r²SCAN+rVV10 predicts that the reaction Si-H + HBr → Si-Br + H2 of one molecule with one Si-H bond in a-Si:H with C_H = 10 at.% (simulation cell: H$_{12}$Si$_{108}$) (one typical site, bond length 1.5 Å, first shell of attacked Si: H 1.50 Å, Si 2.38 Å, Si 2.39 Å, Si 2.41 Å, first shell of leaving H: 1 Si) (remark: this method missed its lab check on reaction energies; a learned potential made the glass; some cells of the glass have a lower form) has a reaction energy E$_{rxn}$ (w.r.t. the isolated molecule and bare glass, by-product outgassed, negative if downhill) of -0.03 eV.
RPBE//rev-vdW-DF2 predicts that *CH$_3$C(O)$_2$CHC(CH$_2$)O + *O → *CH$_3$C(O)$_2$CHC(CH)O + *OH on Rh(100) (remark: not checked against measurements) has a surface reaction energy ΔE, each adsorbate in its own cell of 0.12 eV.
RPBE//rev-vdW-DF2 predicts that the reaction Zr(CH2)(CH3)Cp2* → Zr(CH3)Cp2* + CH2* on Si-terminated ZrSi2(021) (axes c < a < b) (remark: this method puts whole depositions too far uphill) has a surface reaction energy ΔE, each adsorbate in its own cell of 0.45 eV.
rev-vdW-DF2 gives CH$_3$CH$_2$OH(ads) → CH$_3$CHOH(ads) + H(ads) on Ru(0001) with 2.9 nm⁻² of preadsorbed trimethylenemethane (1.02 nm² cell, tmm: trimethylenemethane) (remark: not checked against measurements) a surface reaction energy ΔE, each adsorbate in its own cell of 0.47 eV.
rev-vdW-DF2 gives the Ti(CH$_3$)Cl$_3$ + SiI$_3$ → Ti(CH$_3$)Cl$_2$ + SiClI$_3$ reaction with all species adsorbed on Si/Ti-terminated Ti$_5$Si$_3$(0001) (remark: this method puts whole depositions too far uphill; the program warned about an electronic state; an adsorbed state has a lower form, perhaps behind a barrier; a pose with a barely broken bond is lower) a surface reaction energy ΔE, each adsorbate in its own cell of 1.60 eV.
r²SCAN+rVV10 gives the reaction S-S + NH3 → S-NH2 + H-S of one molecule with one S-S bond in glassy GeS$_2$ (at one 2.06 Å bond picked as typical, with the attacked S bonded to 2 S, and the leaving S to 1 S and 1 Ge at an angle of 96° to the bond) (remark: this method missed its lab check on reaction energies; a learned potential made the glass) a product-state energy with the free molecule plus empty glass as the zero of energy (negative = more stable) of 0.18 eV.
r²SCAN+rVV10 gives the reaction O-H* + GaCl3 → O-GaCl2* + HCl (first ligand exchange) on hydroxylated In$_2$O$_3$ (bixbyite) (111), 3.4 bridging OH/nm^2 (cell cross-section 1.78 nm² parallel to the surface) (remark: not checked against measurements; other bonds change too) a reaction energy from separated reactants to separated products of -1.12 eV, an energy change from separated reactants to products still adsorbed on the surface of -1.30 eV and a desorption energy of the gas-phase product of 0.18 eV.
RPBE//rev-vdW-DF2 gives CF$_3$C(O)CC(CF$_3$)O(ads) → CF$_2$C(O)CC(CF$_3$)O(ads) + F(ads) on Al/Cu-terminated θ-CuAl$_2$(101) (remark: not checked against measurements) a surface reaction energy ΔE, each adsorbate in its own cell of -1.83 eV.
HSE06-D3(BJ)//r²SCAN+rVV10 with a CCSD(T) cluster correction gives the reaction O-H* + O-VCl3* → (O)2VCl2* + HCl (later ligand exchange; following O-H* + VCl4 → O-VCl3* + HCl; the grafted V is bonded to one O and one OH of the surface) on amorphous SiO$_2$ with 4.1 OH/nm² (cell cross-section 1.45 nm² parallel to the surface) (remark: not checked against measurements; one patch of a glass that a learned potential made) an overall reaction energy, products separated of 0.66 eV, a reaction energy to the adsorbed products, before desorption of 0.31 eV and a desorption energy of the gas-phase product of 0.35 eV.
r²SCAN on r²SCAN+rVV10 geometries predicts that the reaction Si-O + H2 → Si-H + H-O of one molecule with one Si-O bond in glassy La$_2$Si$_2$O$_7$ (one reaction site chosen for a low transition state: 1.63 Å bond, attacked Si 4-fold coordinated by O, leaving O linked to 1 Si and 2 La, making angles of 99° and 124° with the bond) (remark: the same calculation in r2SCAN+rVV10 missed its lab check on reaction energies; a learned potential made the glass; other bonds change too; the search is unsure in glasses with a metal; includes a lasting rearrangement of the glass) has a product-state energy with the free molecule plus empty glass as the zero of energy (negative = more stable) of 0.66 eV.
r²SCAN+rVV10 predicts that the reaction Zr-O + HCl → Zr-Cl + H-O of one molecule with one Zr-O bond in glassy Zr$_2$Al$_2$O$_7$ (avg. over 3 typical bond sites) (remark: this method missed its lab check on reaction energies; a learned potential made the glass; the search is unsure in glasses with a metal; many such bonds gave no path; at some sites the attacked bond doesn't fully break; at some sites it includes a lasting rearrangement of the glass) has a product-state energy with the free molecule plus empty glass as the zero of energy (negative = more stable) of 2.03 eV.
PBE0-D3(BJ) on r²SCAN+rVV10 geometries gives the reaction C=C + HBr → C(Br)-CH of one molecule with one C=C bond in hydrogenated amorphous carbon (a-C:H, 36 at.% H, C$_{96}$H$_{54}$ cell) (at one 1.34 Å bond picked as typical, with the attacked C bonded to 1 H and 2 C, and the double bond's other C to 3 C at angles of 114° and 123° to the bond) (remark: the same calculation in r2SCAN+rVV10 missed its lab check on reaction energies; the glass is a bond-switching model) a product-state energy with the free molecule plus empty glass as the zero of energy (negative = more stable) of 1.18 eV.